Computed values

- pyrite-type CdSe2 (space group Pa-3): AMSET without the carriers' screening of phonons (r2SCAN's bands fitted to HSE06's, with spin-orbit coupling) share of polar phonons in the pure crystal's scattering of electrons at 300 K 96 %, ratio of the best axis's peak power factor with electrons at 300 K by AMSET to the worst axis's at that doping 1.0, peak power factor with electrons at 300 K by AMSET along the best axis 11.9 μW/(cm K²), conductivity with 10¹⁹ electrons per cm³ at 300 K by AMSET 47 S/cm, mobility with 10¹⁹ electrons per cm³ at 300 K by AMSET 29 cm²/(V s)
- Cd4GeS6 (space group Cc): AMSET without the carriers' screening of phonons (r2SCAN's bands fitted to HSE06's, with spin-orbit coupling) share of polar phonons in the pure crystal's scattering of electrons at 300 K 97 %, ratio of the best axis's peak power factor with electrons at 300 K by AMSET to the worst axis's at that doping 1.1, peak power factor with electrons at 300 K by AMSET along the best axis 1.8 μW/(cm K²), conductivity with 10¹⁹ electrons per cm³ at 300 K by AMSET 103 S/cm, mobility with 10¹⁹ electrons per cm³ at 300 K by AMSET 64 cm²/(V s)
- monoclinic As<sub>3</sub>BiSi<sub>2</sub>Zn<sub>2</sub> (space group C2): AMSET without the carriers' screening of phonons (r2SCAN's bands fitted to HSE06's, with spin-orbit coupling) share of polar phonons in the pure crystal's scattering of electrons at 300 K 93 %, ratio of the best axis's peak power factor with electrons at 300 K by AMSET to the worst axis's at that doping 1.1, peak power factor with electrons at 300 K by AMSET along the best axis 10.5 μW/(cm K²), conductivity with 10¹⁹ electrons per cm³ at 300 K by AMSET 1112 S/cm, mobility with 10¹⁹ electrons per cm³ at 300 K by AMSET 694 cm²/(V s)
- tetragonal N<sub>2</sub>S<sub>4</sub> (space group P4<sub>2</sub>nm): AMSET without the carriers' screening of phonons (r2SCAN's bands fitted to HSE06's, with spin-orbit coupling) share of polar phonons in the pure crystal's scattering of electrons at 300 K 78 %, ratio of the best axis's peak power factor with electrons at 300 K by AMSET to the worst axis's at that doping 2.8, peak power factor with electrons at 300 K by AMSET along the best axis 3.8 μW/(cm K²), conductivity with 10¹⁹ electrons per cm³ at 300 K by AMSET 10 S/cm, mobility with 10¹⁹ electrons per cm³ at 300 K by AMSET 6 cm²/(V s)
- trigonal Bi<sub>2</sub>In<sub>4</sub>S<sub>9</sub> (space group P-3c1): AMSET without the carriers' screening of phonons (r2SCAN's bands fitted to HSE06's, with spin-orbit coupling) share of polar phonons in the pure crystal's scattering of electrons at 300 K 99 %, ratio of the best axis's peak power factor with electrons at 300 K by AMSET to the worst axis's at that doping 1.0, peak power factor with electrons at 300 K by AMSET along the best axis 3.4 μW/(cm K²), conductivity with 10¹⁹ electrons per cm³ at 300 K by AMSET 101 S/cm, mobility with 10¹⁹ electrons per cm³ at 300 K by AMSET 63 cm²/(V s)
- zinc-blende CdS (space group F-43m): AMSET without the carriers' screening of phonons (r2SCAN's bands fitted to HSE06's, with spin-orbit coupling) share of polar phonons in the pure crystal's scattering of electrons at 300 K 92 %, ratio of the best axis's peak power factor with electrons at 300 K by AMSET to the worst axis's at that doping 1.0, peak power factor with electrons at 300 K by AMSET along the best axis 2.1 μW/(cm K²), conductivity with 10¹⁹ electrons per cm³ at 300 K by AMSET 201 S/cm, mobility with 10¹⁹ electrons per cm³ at 300 K by AMSET 126 cm²/(V s)
- orthorhombic Ba<sub>2</sub>GaTe<sub>5</sub>Y (space group Cmc2<sub>1</sub>): AMSET without the carriers' screening of phonons (r2SCAN's bands fitted to HSE06's, with spin-orbit coupling) share of polar phonons in the pure crystal's scattering of electrons at 300 K 97 %, ratio of the best axis's peak power factor with electrons at 300 K by AMSET to the worst axis's at that doping 1000, peak power factor with electrons at 300 K by AMSET along the best axis 6.7 μW/(cm K²), conductivity with 10¹⁹ electrons per cm³ at 300 K by AMSET 84 S/cm, mobility with 10¹⁹ electrons per cm³ at 300 K by AMSET 53 cm²/(V s)
- rhombohedral CdGaSbTe (space group R3m): AMSET without the carriers' screening of phonons (r2SCAN's bands fitted to HSE06's, with spin-orbit coupling) share of polar phonons in the pure crystal's scattering of electrons at 300 K 93 %, ratio of the best axis's peak power factor with electrons at 300 K by AMSET to the worst axis's at that doping 2.3, peak power factor with electrons at 300 K by AMSET along the best axis 9.0 μW/(cm K²), conductivity with 10¹⁹ electrons per cm³ at 300 K by AMSET 1749 S/cm, mobility with 10¹⁹ electrons per cm³ at 300 K by AMSET 1091 cm²/(V s)
- orthorhombic SiTe (space group Cmc2<sub>1</sub>): AMSET without the carriers' screening of phonons (r2SCAN's bands fitted to HSE06's, with spin-orbit coupling) share of polar phonons in the pure crystal's scattering of electrons at 300 K 79 %, ratio of the best axis's peak power factor with electrons at 300 K by AMSET to the worst axis's at that doping 3.1, peak power factor with electrons at 300 K by AMSET along the best axis 24.1 μW/(cm K²), conductivity with 10¹⁹ electrons per cm³ at 300 K by AMSET 238 S/cm, mobility with 10¹⁹ electrons per cm³ at 300 K by AMSET 149 cm²/(V s)
- rhombohedral AuS<sub>2</sub>Sc (space group R-3m): AMSET without the carriers' screening of phonons (r2SCAN's bands fitted to HSE06's, with spin-orbit coupling) share of polar phonons in the pure crystal's scattering of electrons at 300 K 94 %, ratio of the best axis's peak power factor with electrons at 300 K by AMSET to the worst axis's at that doping 1.4, peak power factor with electrons at 300 K by AMSET along the best axis 15.7 μW/(cm K²), conductivity with 10¹⁹ electrons per cm³ at 300 K by AMSET 64 S/cm, mobility with 10¹⁹ electrons per cm³ at 300 K by AMSET 40 cm²/(V s)